formula, case, theory, remark, result
second activated complex formed as HCl splits the scandium–oxygen bond of Sc(OH)F(H₂O)-OSc(OH)₂(H₂O) (a cluster mimicking Sc₂O₃) in aqueous solution, "3 further explicit waters, etchant at 1 mol/L, its parts already together, a path on which the metal first binds the new group; at this point: 2 H transfers", ωB97M-V/SMD//B3LYP-D4, -, Sc-O Wiberg bond order (bond to the leaving group) 0.20; intrinsic atomic orbital charge on the central Sc 1.33 e; intrinsic atomic orbital charge on the leaving O -0.72 e
clean Ru(0001) surface, "reaction Hf(NEtMe)4 → Hf(NEtMe)3* + NEtMe* (Hf(NEtMe)4 = tetrakis(ethylmethylamido)hafnium) at a full inhibitor layer of bis(dimethylamino)dimethylsilane (bound by SiMe2(NMe2)2 → SiC6H17N2* + ½ H2; 1.9 per nm²), supercell area of 1.57 nm²", rev-vdW-DF2//r2SCAN+rVV10, "not checked against measurements; an unconfirmed saddle; the inhibitors move aside, over an unknown barrier", "transition-state energy (relative to the separated reactants) 2.67 eV; activation barrier (from the adsorbed state) 3.35 eV; shift of the transition-state energy by the inhibitor (inhibited less uninhibited surface, each at its best site) 4.98 eV"